According to r²SCAN with independent particles and HSE06's gap, Ti<sub>2</sub>Ir<sub>2</sub>ZnSn<sub>2</sub> [P-4m2, no. 115] has a maximum theoretical power conversion efficiency (PCE) of a solar absorber layer 30 nm thick of 4.9 %.